Relaxed structures from a DFT study of H2 adsorbed on Rh(111) precovered with 2.5 Me-amd per nm²

They can include metastable forms and reference structures, such as a clean host or a free molecule. Learned potentials proposed many of the starting structures, and made any amorphous part.

A slab (C16H38N8Rh100), relaxed in rev-vdW-DF2 with the first 50 atoms held:
162
Lattice="13.4753 0 0 -6.7377 11.67 0 0 0 25" pbc="T T F"
Rh 0 1.556 6
Rh 2.695 1.556 6
Rh 5.39 1.556 6
Rh 8.085 1.556 6
Rh 10.78 1.556 6
Rh -1.347 3.89 6
Rh 1.348 3.89 6
Rh 4.043 3.89 6
Rh 6.738 3.89 6
Rh 9.433 3.89 6
Rh -2.695 6.224 6
Rh 0 6.224 6
Rh 2.695 6.224 6
Rh 5.39 6.224 6
Rh 8.085 6.224 6
Rh -4.043 8.558 6
Rh -1.347 8.558 6
Rh 1.348 8.558 6
Rh 4.043 8.558 6
Rh 6.738 8.558 6
Rh -5.39 10.892 6
Rh -2.695 10.892 6
Rh 0 10.892 6
Rh 2.695 10.892 6
Rh 5.39 10.892 6
Rh 1.348 0.778 8.2
Rh 4.043 0.778 8.2
Rh 6.738 0.778 8.2
Rh 9.433 0.778 8.2
Rh 12.128 0.778 8.2
Rh 0 3.112 8.2
Rh 2.695 3.112 8.2
Rh 5.39 3.112 8.2
Rh 8.085 3.112 8.2
Rh 10.78 3.112 8.2
Rh -1.347 5.446 8.2
Rh 1.348 5.446 8.2
Rh 4.043 5.446 8.2
Rh 6.738 5.446 8.2
Rh 9.433 5.446 8.2
Rh -2.695 7.78 8.2
Rh 0 7.78 8.2
Rh 2.695 7.78 8.2
Rh 5.39 7.78 8.2
Rh 8.085 7.78 8.2
Rh -4.043 10.114 8.2
Rh -1.347 10.114 8.2
Rh 1.348 10.114 8.2
Rh 4.043 10.114 8.2
Rh 6.738 10.114 8.2
Rh 1.342 2.33 10.346
Rh 6.739 2.334 10.344
Rh -4.041 7.004 10.34
Rh 2.701 9.336 10.344
Rh 10.786 0.005 10.359
Rh -1.346 2.343 10.375
Rh 4.04 2.346 10.374
Rh 9.435 2.347 10.383
Rh -2.692 4.669 10.374
Rh -0.012 4.664 10.37
Rh 2.694 4.666 10.376
Rh 5.38 4.664 10.377
Rh 8.097 4.664 10.372
Rh -1.343 7.016 10.374
Rh 1.359 6.991 10.371
Rh 4.031 7 10.375
Rh 6.731 7.015 10.376
Rh -5.39 9.338 10.371
Rh -2.682 9.329 10.366
Rh 0.003 9.333 10.374
Rh 5.406 9.336 10.396
Rh -6.73 11.657 10.395
Rh -4.049 11.659 10.376
Rh -1.336 11.664 10.373
Rh 1.337 11.661 10.381
Rh 10.76 1.542 12.509
Rh 0.008 1.567 12.517
Rh 2.687 1.56 12.506
Rh 5.389 1.561 12.507
Rh 8.076 1.558 12.515
Rh 1.331 3.877 12.503
Rh 6.743 3.888 12.507
Rh -2.695 6.244 12.505
Rh 0 6.223 12.5
Rh 5.415 6.231 12.506
Rh 8.097 6.227 12.502
Rh -4.026 8.544 12.496
Rh 1.367 8.551 12.5
Rh 4.029 8.551 12.516
Rh -2.705 10.908 12.502
Rh 2.682 10.884 12.51
Rh -1.353 3.883 12.638
Rh 2.705 6.214 12.646
Rh -1.345 8.564 12.642
Rh 6.755 8.552 12.641
Rh -5.379 10.884 12.64
Rh 4.045 3.898 12.652
Rh 9.443 3.889 12.653
Rh -0.01 10.888 12.653
Rh 5.353 10.906 12.656
H 5.49 11.407 14.25
H 5.015 10.589 14.266
N -1.496 3.886 14.68
N 9.647 3.94 14.694
N 3.95 4.052 14.696
N 2.784 6.073 14.689
N -1.292 8.71 14.685
N 6.929 8.656 14.68
N -5.329 10.645 14.677
N -0.094 10.711 14.69
H 2.167 0.913 14.849
H 7.434 0.969 14.82
H 4.742 2.12 14.811
H 0.58 4.127 14.792
H 7.594 4.302 14.813
H -2.649 7.121 14.798
H 5.521 7.121 14.836
H 1.465 7.69 14.797
C 10.816 3.842 15.337
C 3.425 5.098 15.343
C 7.667 9.572 15.316
C -0.619 9.664 15.337
C -0.255 3.809 15.441
C -4.596 11.65 15.438
C 7.306 0.084 15.466
C 4.554 2.978 15.478
C 8.421 4.011 15.482
C 2.162 7.146 15.457
C -1.924 7.64 15.45
C 6.299 7.596 15.459
H -3.543 11.351 15.616
H 7.015 6.802 15.746
H -0.033 2.778 15.779
H -1.193 6.881 15.791
H 2.902 7.884 15.826
H 1.58 11.448 15.799
H 8.153 3.037 15.934
H 5.526 3.271 15.918
H 6.711 0.394 16.344
H 3.887 2.629 16.288
H -0.262 4.482 16.319
H 8.485 4.771 16.282
H 1.578 6.761 16.313
H -2.483 8.024 16.323
H 1.659 0.209 16.405
H 5.808 7.986 16.369
C 10.831 3.674 16.843
C 3.564 5.183 16.85
C 7.977 9.386 16.788
C -0.434 9.559 16.837
H -4.509 9.791 17.029
H 7.972 8.323 17.057
H 0.539 9.966 17.138
H 11.652 3.015 17.151
H 9.895 3.239 17.207
H 4.485 4.695 17.189
H 3.59 6.225 17.186
H -0.482 8.518 17.172
H -2.502 4.643 17.352
H 2.718 4.688 17.358
H 7.24 9.899 17.428
H -1.211 10.125 17.38

A slab (C16H38N8Rh100), relaxed in rev-vdW-DF2 with the first 50 atoms held:
162
Lattice="13.4753 0 0 -6.7377 11.67 0 0 0 25" pbc="T T F"
Rh 0 1.556 6
Rh 2.695 1.556 6
Rh 5.39 1.556 6
Rh 8.085 1.556 6
Rh 10.78 1.556 6
Rh -1.347 3.89 6
Rh 1.348 3.89 6
Rh 4.043 3.89 6
Rh 6.738 3.89 6
Rh 9.433 3.89 6
Rh -2.695 6.224 6
Rh 0 6.224 6
Rh 2.695 6.224 6
Rh 5.39 6.224 6
Rh 8.085 6.224 6
Rh -4.043 8.558 6
Rh -1.347 8.558 6
Rh 1.348 8.558 6
Rh 4.043 8.558 6
Rh 6.738 8.558 6
Rh -5.39 10.892 6
Rh -2.695 10.892 6
Rh 0 10.892 6
Rh 2.695 10.892 6
Rh 5.39 10.892 6
Rh 1.348 0.778 8.2
Rh 4.043 0.778 8.2
Rh 6.738 0.778 8.2
Rh 9.433 0.778 8.2
Rh 12.128 0.778 8.2
Rh 0 3.112 8.2
Rh 2.695 3.112 8.2
Rh 5.39 3.112 8.2
Rh 8.085 3.112 8.2
Rh 10.78 3.112 8.2
Rh -1.347 5.446 8.2
Rh 1.348 5.446 8.2
Rh 4.043 5.446 8.2
Rh 6.738 5.446 8.2
Rh 9.433 5.446 8.2
Rh -2.695 7.78 8.2
Rh 0 7.78 8.2
Rh 2.695 7.78 8.2
Rh 5.39 7.78 8.2
Rh 8.085 7.78 8.2
Rh -4.043 10.114 8.2
Rh -1.347 10.114 8.2
Rh 1.348 10.114 8.2
Rh 4.043 10.114 8.2
Rh 6.738 10.114 8.2
Rh 1.343 2.33 10.346
Rh 6.739 2.334 10.344
Rh -4.041 7.004 10.34
Rh 2.701 9.336 10.343
Rh 10.786 0.005 10.359
Rh -1.346 2.343 10.375
Rh 4.04 2.349 10.377
Rh 9.436 2.346 10.381
Rh -2.692 4.67 10.37
Rh -0.014 4.664 10.374
Rh 2.694 4.666 10.371
Rh 5.38 4.665 10.376
Rh 8.1 4.663 10.374
Rh -1.342 7.017 10.376
Rh 1.36 6.99 10.374
Rh 4.032 6.999 10.374
Rh 6.731 7.014 10.377
Rh -5.39 9.338 10.371
Rh -2.681 9.329 10.366
Rh 0.003 9.334 10.373
Rh 5.406 9.336 10.394
Rh -6.729 11.657 10.394
Rh -4.048 11.659 10.376
Rh -1.336 11.663 10.373
Rh 1.338 11.661 10.379
Rh 10.76 1.542 12.509
Rh 0.008 1.565 12.515
Rh 2.688 1.56 12.509
Rh 5.389 1.561 12.508
Rh 8.076 1.556 12.512
Rh 1.332 3.878 12.502
Rh 6.745 3.889 12.505
Rh -2.695 6.242 12.503
Rh 0 6.223 12.507
Rh 5.415 6.23 12.507
Rh 8.097 6.227 12.505
Rh -4.027 8.543 12.496
Rh 1.366 8.549 12.5
Rh 4.03 8.551 12.512
Rh -2.704 10.908 12.502
Rh 2.682 10.884 12.507
Rh -1.352 3.885 12.64
Rh 2.702 6.216 12.644
Rh -1.346 8.563 12.643
Rh 6.754 8.551 12.64
Rh -5.379 10.883 12.639
Rh 4.044 3.897 12.655
Rh 9.441 3.889 12.651
Rh -0.01 10.888 12.653
Rh 5.354 10.907 12.654
H 5.489 11.413 14.247
H 5.01 10.597 14.265
N -1.503 3.875 14.685
N 9.639 3.918 14.69
N 3.95 4.062 14.699
N 2.796 6.09 14.687
N -1.305 8.725 14.686
N 6.911 8.658 14.679
N -5.335 10.64 14.677
N -0.07 10.704 14.69
H 2.173 0.902 14.843
H 7.529 0.934 14.819
H 5.171 2.366 14.803
H 0.566 3.569 14.762
H 7.557 3.766 14.805
H 5.487 7.136 14.83
H -2.694 7.163 14.794
H 2.015 8.03 14.781
C 10.809 3.945 15.339
C 3.33 5.055 15.345
C 7.648 9.574 15.317
C -0.616 9.668 15.338
C -4.602 11.644 15.438
C 7.359 0.057 15.466
C 4.594 3.013 15.485
C -0.264 3.801 15.452
C 8.412 3.94 15.478
C 2.197 7.175 15.456
C 6.261 7.611 15.458
C -1.974 7.679 15.454
H -3.553 11.339 15.629
H 6.967 6.814 15.762
H -1.264 6.912 15.823
H 1.617 11.387 15.813
H -0.017 4.762 15.944
H 1.219 6.888 15.89
H 3.861 2.365 16.003
H 8.245 4.921 15.965
H -0.291 3.001 16.215
H 5.297 3.424 16.233
H 6.767 0.393 16.337
H 8.398 3.151 16.253
H 2.859 7.531 16.267
H -2.542 8.086 16.31
H 1.644 0.214 16.399
H 5.76 8.013 16.358
C 10.797 4.051 16.849
C 7.941 9.395 16.793
C -0.44 9.569 16.839
C 3.241 5.017 16.857
H -4.546 9.798 17.044
H 7.929 8.334 17.068
H 0.557 9.921 17.134
H 3.244 3.987 17.231
H -1.72 4.404 17.241
H 10.017 4.746 17.184
H 2.325 5.503 17.212
H -0.551 8.538 17.189
H 10.583 3.072 17.311
H 4.096 5.542 17.317
H 7.198 9.914 17.422
H -1.179 10.19 17.373

A slab (C16H38N8Rh100), relaxed in rev-vdW-DF2 with the first 50 atoms held:
162
Lattice="13.4753 0 0 -6.7377 11.67 0 0 0 25" pbc="T T F"
Rh 0 1.556 6
Rh 2.695 1.556 6
Rh 5.39 1.556 6
Rh 8.085 1.556 6
Rh 10.78 1.556 6
Rh -1.347 3.89 6
Rh 1.348 3.89 6
Rh 4.043 3.89 6
Rh 6.738 3.89 6
Rh 9.433 3.89 6
Rh -2.695 6.224 6
Rh 0 6.224 6
Rh 2.695 6.224 6
Rh 5.39 6.224 6
Rh 8.085 6.224 6
Rh -4.043 8.558 6
Rh -1.347 8.558 6
Rh 1.348 8.558 6
Rh 4.043 8.558 6
Rh 6.738 8.558 6
Rh -5.39 10.892 6
Rh -2.695 10.892 6
Rh 0 10.892 6
Rh 2.695 10.892 6
Rh 5.39 10.892 6
Rh 1.348 0.778 8.2
Rh 4.043 0.778 8.2
Rh 6.738 0.778 8.2
Rh 9.433 0.778 8.2
Rh 12.128 0.778 8.2
Rh 0 3.112 8.2
Rh 2.695 3.112 8.2
Rh 5.39 3.112 8.2
Rh 8.085 3.112 8.2
Rh 10.78 3.112 8.2
Rh -1.347 5.446 8.2
Rh 1.348 5.446 8.2
Rh 4.043 5.446 8.2
Rh 6.738 5.446 8.2
Rh 9.433 5.446 8.2
Rh -2.695 7.78 8.2
Rh 0 7.78 8.2
Rh 2.695 7.78 8.2
Rh 5.39 7.78 8.2
Rh 8.085 7.78 8.2
Rh -4.043 10.114 8.2
Rh -1.347 10.114 8.2
Rh 1.348 10.114 8.2
Rh 4.043 10.114 8.2
Rh 6.738 10.114 8.2
Rh 9.439 2.333 10.347
Rh 2.7 4.671 10.343
Rh 0.002 9.336 10.341
Rh 8.08 9.338 10.344
Rh 13.471 0.001 10.359
Rh -1.344 2.347 10.378
Rh 1.357 2.324 10.372
Rh 4.03 2.326 10.372
Rh 6.734 2.347 10.379
Rh -2.682 4.66 10.369
Rh 0.002 4.665 10.373
Rh 5.405 4.661 10.371
Rh 8.088 4.67 10.371
Rh -1.337 6.995 10.372
Rh 1.335 6.995 10.374
Rh 4.048 7.019 10.378
Rh 6.754 7 10.377
Rh 9.429 6.992 10.376
Rh -2.698 9.348 10.372
Rh 2.697 9.334 10.373
Rh 5.375 9.338 10.396
Rh -4.044 11.667 10.378
Rh -1.356 11.667 10.375
Rh 1.363 11.663 10.375
Rh 4.038 11.657 10.395
Rh 0.014 1.568 12.502
Rh 5.416 1.565 12.505
Rh 8.092 1.556 12.507
Rh 10.773 1.572 12.517
Rh 1.371 3.889 12.499
Rh 4.037 3.901 12.511
Rh 9.443 3.879 12.499
Rh -2.709 6.236 12.504
Rh 2.693 6.21 12.51
Rh 5.364 6.227 12.505
Rh 1.32 8.548 12.501
Rh -4.05 8.562 12.507
Rh -1.353 8.56 12.504
Rh 6.752 8.552 12.511
Rh -5.388 10.878 12.51
Rh 0.001 10.888 12.504
Rh 2.713 1.552 12.642
Rh -1.349 3.897 12.648
Rh -0.011 6.218 12.648
Rh 8.081 6.221 12.642
Rh 4.028 8.55 12.639
Rh -2.687 10.902 12.645
Rh 5.429 10.914 12.649
Rh 6.74 3.898 12.651
Rh 2.681 10.875 12.65
H 5.307 11.424 14.241
H 5.785 10.606 14.258
N 2.783 1.396 14.684
N -1.31 4.081 14.692
N 6.81 4.074 14.69
N 8.063 6.041 14.681
N -0.092 6.071 14.686
N 3.914 8.658 14.683
N 2.69 10.644 14.692
N -2.754 11.067 14.685
H 8.601 0.887 14.832
H 10.772 2.53 14.807
H 5.386 2.551 14.818
H 1.403 2.961 14.801
H 5.345 7.135 14.787
H -4.591 7.958 14.825
H 0.746 7.983 14.804
H -1.957 9.137 14.811
C 3.454 0.439 15.334
C -0.636 5.038 15.34
C 7.528 5.002 15.331
C 3.226 9.6 15.335
C 8.796 7.047 15.441
C 4.611 7.628 15.448
C 8.758 0.005 15.476
C 2.132 2.452 15.454
C 6.109 3.063 15.474
C 11.484 3.051 15.469
C 0.579 7.109 15.458
C -2.099 10.019 15.46
H -3.65 6.715 15.684
H 2.848 3.221 15.805
H 1.572 6.779 15.821
H 3.925 6.839 15.814
H -1.096 10.324 15.818
H 1.02 11.351 15.828
H -1.291 2.288 15.861
H 6.792 2.289 15.875
H 9.357 0.326 16.347
H 1.577 2.05 16.32
H 5.543 3.509 16.313
H 10.904 3.476 16.309
H -0.025 7.449 16.32
H 5.17 8.05 16.303
H -2.708 9.7 16.326
H 8.275 7.329 16.374
C 3.634 0.54 16.834
C 7.75 4.873 16.825
C -0.474 4.955 16.844
C 3.041 9.492 16.835
H 4.607 0.132 17.136
H 7.667 3.83 17.149
H 8.748 5.235 17.1
H 0.51 5.333 17.148
H 2.042 9.84 17.127
H 3.585 1.58 17.172
H -0.564 3.923 17.199
H 3.153 8.458 17.179
H 7.013 5.463 17.396
H -1.236 5.559 17.365
H 3.777 10.11 17.377
H -3.882 11.643 17.372

A slab (C16H38N8Rh100), relaxed in rev-vdW-DF2 with the first 50 atoms held:
162
Lattice="13.4753 0 0 -6.7377 11.67 0 0 0 25" pbc="T T F"
Rh 0 1.556 6
Rh 2.695 1.556 6
Rh 5.39 1.556 6
Rh 8.085 1.556 6
Rh 10.78 1.556 6
Rh -1.347 3.89 6
Rh 1.348 3.89 6
Rh 4.043 3.89 6
Rh 6.738 3.89 6
Rh 9.433 3.89 6
Rh -2.695 6.224 6
Rh 0 6.224 6
Rh 2.695 6.224 6
Rh 5.39 6.224 6
Rh 8.085 6.224 6
Rh -4.043 8.558 6
Rh -1.347 8.558 6
Rh 1.348 8.558 6
Rh 4.043 8.558 6
Rh 6.738 8.558 6
Rh -5.39 10.892 6
Rh -2.695 10.892 6
Rh 0 10.892 6
Rh 2.695 10.892 6
Rh 5.39 10.892 6
Rh 1.348 0.778 8.2
Rh 4.043 0.778 8.2
Rh 6.738 0.778 8.2
Rh 9.433 0.778 8.2
Rh 12.128 0.778 8.2
Rh 0 3.112 8.2
Rh 2.695 3.112 8.2
Rh 5.39 3.112 8.2
Rh 8.085 3.112 8.2
Rh 10.78 3.112 8.2
Rh -1.347 5.446 8.2
Rh 1.348 5.446 8.2
Rh 4.043 5.446 8.2
Rh 6.738 5.446 8.2
Rh 9.433 5.446 8.2
Rh -2.695 7.78 8.2
Rh 0 7.78 8.2
Rh 2.695 7.78 8.2
Rh 5.39 7.78 8.2
Rh 8.085 7.78 8.2
Rh -4.043 10.114 8.2
Rh -1.347 10.114 8.2
Rh 1.348 10.114 8.2
Rh 4.043 10.114 8.2
Rh 6.738 10.114 8.2
Rh 1.349 2.336 10.343
Rh 8.087 4.667 10.344
Rh -0.001 9.336 10.345
Rh 5.391 9.336 10.346
Rh 2.698 0.004 10.372
Rh -1.351 2.343 10.38
Rh 4.047 2.35 10.376
Rh 6.748 2.323 10.373
Rh 9.421 2.326 10.373
Rh -2.678 4.655 10.374
Rh 0.003 4.668 10.372
Rh 2.708 4.661 10.369
Rh 5.392 4.666 10.375
Rh -4.037 7.007 10.354
Rh -1.331 6.993 10.376
Rh 1.344 6.991 10.377
Rh 4.054 6.996 10.375
Rh 6.724 6.995 10.378
Rh -2.696 9.35 10.376
Rh 2.693 9.348 10.375
Rh -5.391 9.352 10.38
Rh -6.724 11.665 10.377
Rh -1.361 11.667 10.376
Rh 1.347 11.668 10.376
Rh 4.033 11.665 10.379
Rh 0.011 1.561 12.51
Rh 2.694 1.576 12.506
Rh 5.39 1.556 12.504
Rh 10.805 1.565 12.507
Rh 1.359 3.879 12.502
Rh 6.76 3.886 12.5
Rh 9.428 3.901 12.512
Rh -2.725 6.233 12.52
Rh 2.682 6.239 12.507
Rh 8.095 6.217 12.516
Rh -4.05 8.523 12.518
Rh -1.353 8.55 12.51
Rh 1.337 8.561 12.506
Rh 4.041 8.562 12.509
Rh 6.736 8.555 12.514
Rh -0.018 10.877 12.505
Rh 5.398 10.89 12.51
Rh 8.097 1.551 12.643
Rh -1.344 3.898 12.646
Rh 4.044 3.899 12.646
Rh -0.01 6.223 12.642
Rh -2.698 10.883 12.638
Rh 5.384 6.221 12.651
Rh -5.378 10.89 12.653
Rh 2.696 10.901 12.654
N 8.168 1.413 14.686
N -1.254 4.057 14.682
N 4.094 4.063 14.688
N -0.028 6.039 14.678
N 5.309 6.054 14.689
N -5.173 10.924 14.691
N -2.84 10.878 14.68
N 2.587 11.057 14.698
H 2.733 2.477 14.798
H 10.824 2.508 14.818
H 6.847 3.03 14.793
H 0.759 7.969 14.819
H 6.134 7.971 14.812
H 3.371 9.121 14.819
H -0.776 10.535 14.765
H 6.227 10.734 14.813
C 8.802 0.437 15.343
C -0.544 4.99 15.325
C 4.768 5.018 15.338
C -4.001 10.964 15.337
C 7.559 2.498 15.448
C 0.673 7.063 15.443
C -1.598 10.826 15.444
C 3.434 3.015 15.46
C 11.563 3.014 15.462
C 5.986 7.091 15.461
C 3.177 9.978 15.486
C 7.077 10.959 15.479
H -2.916 7.488 15.576
H 1.704 6.753 15.707
H -1.201 2.24 15.811
H 4.153 2.268 15.85
H 8.304 3.243 15.79
H 6.989 6.77 15.802
H 5.409 0.141 15.871
H 0.15 0.289 15.916
H 4.143 10.266 15.941
H 6.991 2.128 16.321
H 2.845 3.423 16.302
H 11.022 3.428 16.332
H 5.391 7.418 16.334
H -2.912 7.503 16.334
H 2.497 9.63 16.285
H -1.637 10.074 16.253
H 7.079 10.207 16.289
H 0.129 7.343 16.362
C 8.939 0.522 16.849
C -0.311 4.851 16.815
C 4.934 4.928 16.842
C -4.001 11.109 16.844
H -0.328 3.799 17.12
H 0.662 5.269 17.097
H 5.913 5.314 17.148
H 9.856 0.029 17.191
H 1.919 0.092 17.173
H 8.972 1.565 17.184
H 4.854 3.893 17.191
H -3.06 11.535 17.207
H -4.14 10.13 17.334
H 8.089 0.033 17.357
H -1.085 5.383 17.394
H 4.165 5.521 17.367

A slab (C16H38N8Rh100), relaxed in rev-vdW-DF2 with the first 50 atoms held:
162
Lattice="13.4753 0 0 -6.7377 11.67 0 0 0 27.5" pbc="T T F"
Rh 0 1.556 6
Rh 2.695 1.556 6
Rh 5.39 1.556 6
Rh 8.085 1.556 6
Rh 10.78 1.556 6
Rh -1.347 3.89 6
Rh 1.348 3.89 6
Rh 4.043 3.89 6
Rh 6.738 3.89 6
Rh 9.433 3.89 6
Rh -2.695 6.224 6
Rh 0 6.224 6
Rh 2.695 6.224 6
Rh 5.39 6.224 6
Rh 8.085 6.224 6
Rh -4.043 8.558 6
Rh -1.347 8.558 6
Rh 1.348 8.558 6
Rh 4.043 8.558 6
Rh 6.738 8.558 6
Rh -5.39 10.892 6
Rh -2.695 10.892 6
Rh 0 10.892 6
Rh 2.695 10.892 6
Rh 5.39 10.892 6
Rh 1.348 0.778 8.2
Rh 4.043 0.778 8.2
Rh 6.738 0.778 8.2
Rh 9.433 0.778 8.2
Rh 12.128 0.778 8.2
Rh 0 3.112 8.2
Rh 2.695 3.112 8.2
Rh 5.39 3.112 8.2
Rh 8.085 3.112 8.2
Rh 10.78 3.112 8.2
Rh -1.347 5.446 8.2
Rh 1.348 5.446 8.2
Rh 4.043 5.446 8.2
Rh 6.738 5.446 8.2
Rh 9.433 5.446 8.2
Rh -2.695 7.78 8.2
Rh 0 7.78 8.2
Rh 2.695 7.78 8.2
Rh 5.39 7.78 8.2
Rh 8.085 7.78 8.2
Rh -4.043 10.114 8.2
Rh -1.347 10.114 8.2
Rh 1.348 10.114 8.2
Rh 4.043 10.114 8.2
Rh 6.738 10.114 8.2
Rh 1.349 2.335 10.342
Rh 8.084 4.666 10.344
Rh -0.001 9.337 10.347
Rh 5.391 9.336 10.348
Rh 2.698 0.003 10.375
Rh 4.043 2.347 10.376
Rh 6.745 2.325 10.374
Rh 9.422 2.327 10.376
Rh 12.121 2.341 10.38
Rh -2.679 4.656 10.376
Rh 0.003 4.668 10.375
Rh 2.706 4.662 10.369
Rh 5.392 4.666 10.378
Rh -4.036 7.008 10.354
Rh -1.33 6.993 10.377
Rh 1.346 6.992 10.379
Rh 4.054 6.995 10.375
Rh 6.726 6.996 10.38
Rh -2.695 9.35 10.379
Rh 2.693 9.346 10.375
Rh -5.39 9.352 10.382
Rh -6.726 11.665 10.377
Rh -1.357 11.666 10.377
Rh 1.348 11.668 10.381
Rh 4.031 11.664 10.38
Rh 0.014 1.562 12.513
Rh 2.693 1.581 12.512
Rh 5.389 1.557 12.507
Rh 10.806 1.567 12.512
Rh 1.361 3.88 12.501
Rh 6.76 3.888 12.505
Rh 9.426 3.902 12.515
Rh -2.724 6.233 12.523
Rh 2.682 6.239 12.509
Rh 8.092 6.217 12.518
Rh -4.053 8.522 12.52
Rh -1.356 8.55 12.514
Rh 1.334 8.565 12.511
Rh 4.041 8.563 12.513
Rh 6.735 8.557 12.52
Rh -0.019 10.877 12.512
Rh 5.397 10.892 12.514
Rh -2.701 10.885 12.644
Rh 8.096 1.552 12.652
Rh -1.345 3.896 12.652
Rh 4.045 3.899 12.654
Rh -0.008 6.224 12.651
Rh 5.387 6.223 12.66
Rh -5.381 10.892 12.662
Rh 2.695 10.901 12.663
N 8.169 1.411 14.694
N -1.234 4.043 14.687
N 4.093 4.066 14.695
N -0.001 6.021 14.685
N 5.306 6.057 14.697
N -5.179 10.934 14.701
N -2.847 10.885 14.684
N 2.587 11.053 14.708
H 2.675 2.534 14.836
H 6.859 3.035 14.817
H 6.076 7.995 14.833
H 3.381 9.12 14.819
H -0.798 10.467 14.789
H 6.222 10.724 14.823
H 10.796 2.544 14.855
H 0.739 7.966 14.856
C -0.495 4.957 15.324
C 4.784 5.01 15.344
C -4.006 10.98 15.343
C 8.802 0.433 15.351
C 0.725 7.032 15.444
C -1.603 10.841 15.446
C 7.587 2.509 15.458
C 3.451 3.005 15.464
C 11.6 2.99 15.465
C 5.984 7.096 15.466
C 3.17 9.967 15.493
C 7.069 10.951 15.49
H 1.782 6.742 15.617
H -1.173 2.174 15.726
H 4.168 2.21 15.749
H 5.445 0.176 15.796
H 8.346 3.253 15.769
H 7.011 6.798 15.754
H 0.134 0.275 15.939
H 4.127 10.255 15.968
H 2.476 9.604 16.274
H -1.668 10.157 16.312
H 7.081 10.19 16.293
H 7.046 2.152 16.354
H 2.955 3.388 16.374
H 11.143 3.382 16.392
H 0.242 7.256 16.412
H 5.416 7.384 16.371
C -0.2 4.769 16.801
C 4.985 4.887 16.843
C 8.919 0.528 16.86
C -3.99 11.134 16.851
H -0.161 3.701 17.052
H 0.768 5.212 17.063
H 5.937 5.339 17.145
H 1.867 0.014 17.202
H 3.641 0.007 17.182
H 9.115 1.564 17.167
H 4.997 3.835 17.15
H 2.993 11.573 17.245
H -3.988 10.149 17.349
H 7.983 0.209 17.35
H -0.971 5.238 17.436
H 4.179 5.393 17.403
H 11.5 2.63 18.888
H 11.082 2.332 19.438
